First-principles data

With mBEEF, we obtain for Cs2RbAsF6 (Fm-3m, #225) ([110] axis strained by +1.6%, remaining dimensions unchanged) an energy relative to the unstrained cell of 0.663 meV/atom and a uniaxial stress, positive in tension of 0.778 GPa.